Calculated properties

We ran transition-state theory on HSE06-D3(BJ)//r²SCAN+rVV10 on the etch step (*O)SiF3 + H2O(g) → *OH + SiF3(OH)(g) (H2O breaking the last Si-O back bond; once the site has reacted with 2 HF) on OH-terminated a-SiO₂, 4.1 OH/nm² (bonded neighbors of one Si in the initial state: F (1.56 Å), F (1.57 Å), F (1.57 Å), O (1.60 Å), lateral cell area 1.45 nm²) (remark: r2SCAN+rVV10 missed its lab check on barriers; one patch of a glass that a learned potential made; one site of one small amorphous model; the surface is metastable, as it has a lower form) and found that its log10 of the reaction rate per free site (s⁻¹) from the gas at 1 Torr and 25 °C is -9.5, its log10 of the reaction rate per free site (s⁻¹) from the gas at 1 Torr and 250 °C is -5.0, its log10 of the reaction rate per free site (s⁻¹) from the gas at 1 Torr and 600 °C is -2.5, its log10 of the surface reaction rate constant in s⁻¹ at 25 °C, from the adsorbed state is -4.6, its log10 of the surface reaction rate constant in s⁻¹ at 250 °C, from the adsorbed state is 2.8 and its log10 of the surface reaction rate constant in s⁻¹ at 600 °C, from the adsorbed state is 6.8.
We ran LAK on r²SCAN geometries on an O atom (bonded to 2 In, 1 Ga and 1 Zn at 1.96 to 2.35 Å) in amorphous InGaZnO₄ quenched at 3 K/ps (quenched sample no. 3, free of defects) (remark: such values missed their lab check; a learned potential made the glass) and found that its ¹⁷O QCC (C_Q) is 2.78 MHz.